Computed values

copper selenide Cu$_{8}$Se (space group No. 139), (100) surface, slab thickness = 11.7 Å by r²SCAN (remark: doubtful) → density of states within about 0.2 eV of the Fermi energy 0.268 states/eV per atom
strontium palladium indium silicide SrPd$_{2}$InSi (space group No. 129), (100) surface, slab thickness = 6.5 Å by optB88-vdW → density of states within about 0.2 eV of the Fermi energy 0.513 states/eV per atom
intermetallic HfAg(001) surface (space group No. 129), slab thickness = 6.5 Å by r²SCAN → surface energy γ 3.04 J m-2
GeSc$_{2}$Te$_{4}$(100) surface (space group No. 119), slab thickness = 5.8 Å by HSEsol → calculated band gap 1.40 eV
Pb3SSeTe (space group C2/m), (100) face, t_film = 6.5 Å by HSE → calculated smallest valence-to-conduction band gap at the same k-point 0.817 eV
intermetallic HfTiCrIr (space group No. 139) by GGA-PBEsol → average volume per atom 15.2 Å³ per atom
scandium sulfide Sc$_{3}$S$_{2}$ (space group No. 166) by GGA-PBEsol (remark: without LO-TO splitting) → ω$_{max}$(Γ) 346 cm-1
ordered Sr$_{0.75}$Ca$_{0.25}$ZrO$_{3}$ (space group No. 6) by r²SCAN → median photon energy hν for optical transitions 8.894 eV, excess enthalpy over a mechanical mixture of Pnma SrZrO$_{3}$ and Pnma CaZrO$_{3}$ 6.954 meV atom⁻¹
lanthanum molybdenum oxide LaMoO$_{4}$ (space group No. 15), (010) surface, slab thickness = 11.4 Å by HSE (remark: doubtful: it includes the strain energy of another functional's geometry) → surface energy γ 0.72 J m-2
intermetallic RhNi$_{3}$(0001) surface (space group No. 194), slab thickness = 6.1 Å by v2-sregTM → vacuum work function 5.11 eV
ordered Ba$_{0.5}$Sr$_{0.5}$RuO$_{3}$(100) surface (space group No. 121), slab thickness = 5.6 Å by r²SCAN → surface energy γ 1.18 J m-2
Ag$_{3}$TeSe$_{3}$F (space group No. 160) by SevenNet-0 (machine-learned potential) → bulk modulus B$_{0}$ 31 GPa
NaGeSb (space group No. 186) by GGA-PBEsol → elastic stiffness constant C$_{44}$ 12.97 GPa, ν$_{VRH}$ 0.258, polycrystalline longitudinal sound velocity 3.461 km/s, v$_{t}$ (polycrystal) 1.977 km/s, Debye temperature from elastic constants 216.9 K
Y4SnN2S (space group P-6m2), neutral N vacancy, 32-atom cell, from the pure elements by GGA-PBEsol → E$_{form}$ 4.50 eV
ordered Hf$_{0.5}$ZrTi$_{0.5}$SO$_{3}$ (space group No. 5) by SevenNet-l3i5 (machine-learned potential) (remark: doubtful: the cell and its end members may not have kept one structure) → excess enthalpy over a mechanical mixture of C222 HfZr$_{2}$TiO$_{8}$ and C222 HfZr$_{2}$TiS$_{8}$ 191.2 meV atom⁻¹
lanthanum iron aluminum oxide La$_{2}$FeAlO$_{6}$ (space group No. 87), (100) surface, slab thickness = 10.8 Å by HSE (remark: not the ground state) → net spin moment 0.50 Bohr magnetons per atom
barium scandium zirconium oxide Ba$_{3}$ScZr$_{2}$O$_{9}$ (space group No. 164), Sr atom occupying a Ba lattice site (site 2 of 2), 1/6 substitution by GGA-PBEsol → substitutional energy 0.22 eV
intermetallic Ti$_{2}$CrRh (space group No. 123) by r²SCAN → lattice constant a 3.024 Å, cell length c 6.167 Å, ρ 7.378 g/cm^3, mean nearest-neighbour distance 2.616 Å, separation of the closest pair of atoms 2.594 Å
titanium niobium nitride Ti$_{2}$Nb$_{3}$N$_{5}$ (space group No. 12), (010) surface, slab thickness = 4.3 Å by r²SCAN → vacuum work function 2.83 eV
Mn4GaAl5 (space group C2/m) by MACE-MPA-0 (machine-learned potential) → average volume per atom 14.8 Å³ per atom
Y$_{8}$BTe$_{4}$Se$_{3}$ (space group No. 166), S atom occupying a Te lattice site (site 1 of 2), 1/8 substitution by r²SCAN → lattice constant a 8.269 Å, cell length c 20.92 Å, average distance from the dopant site to its 6 nearest neighbors 3.210 Å, ΔV/V (per-atom volumes) -1.415 %
Cd$_{2}$ZnS$_{2}$Te (space group No. 156) by GGA-PBEsol → G$_{H}$ 19.58 GPa, Hill-averaged Young's modulus 52.70 GPa, elastic stiffness constant C$_{11}$ 85.90 GPa, elastic stiffness constant C$_{12}$ 46.43 GPa
uranium bismuth oxide UBi$_{2}$O$_{6}$ (space group No. 164) by AK13 → calculated largest eigenvalue gap in the neighborhood of the Fermi level 1.728 eV, calculated HOMO-LUMO gap 1.728 eV
ordered YSc$_{2}$Al$_{0.5}$In$_{1.5}$N$_{5}$ (space group No. 5) by SevenNet-0 (machine-learned potential) → v$_{t}$ (polycrystal) 3.738 km/s, Debye temperature from elastic constants 537.4 K
tantalum phosphide TaP (space group No. 109), Zr atom occupying a Ta lattice site, 1/18 substitution by r2SCAN+rVV10+SOC → substitutional energy -0.46 eV
LaScCu4 (space group P6/mmm), (10-10) surface, 14.6 Å film by r²SCAN → vacuum work function 3.96 eV
ordered In$_{0.5}$Al$_{0.5}$As$_{0.25}$Sb$_{0.75}$ (space group No. 1), neutral Al antisite on the As site, 32-atom cell, μ$_{i}$ = μ$_{i}$(pure element) by optB88-vdW (remark: doubtful: it includes the strain energy of another functional's geometry) → E$_{form}$ 2.16 eV
chalcopyrite ZnSnSb$_{2}$, Ge atom occupying a Sn lattice site, 1/10 substitution by r²SCAN → lattice constant a 6.288 Å, cell length c 12.63 Å, average distance from the dopant site to its 4 nearest neighbors 2.683 Å, ΔV/V (per-atom volumes) -0.984 %
intermetallic Co$_{7}$Pd$_{3}$ (space group No. 187) by GGA-PBEsol → ΔE$_{f}$ 0.10 eV per atom
K$_{3}$NbO$_{2}$S$_{2}$ (space group No. 42) by GGA-PBEsol (remark: without LO-TO splitting) → ω$_{max}$(Γ) 819 cm-1
manganese iridium germanide Mn$_{4}$Ir$_{7}$Ge$_{6}$ (space group No. 229), Re atom occupying a Mn lattice site, 1/8 substitution by r²SCAN (remark: not the ground state) → lattice constant a 8.036 Å, average distance from the dopant site to its 12 nearest neighbors 2.851 Å, ΔV/V (per-atom volumes) -0.038 %
strontium silver chromium selenide SrAgCrSe$_{3}$ (space group No. 11), Br atom occupying a Se lattice site (next to 3 Ag and 1 Cr), 16.7% Br doping by HSE12s → M$_{tot}$ per cell 7 μB, maximum site-projected spin moment 3.749 μB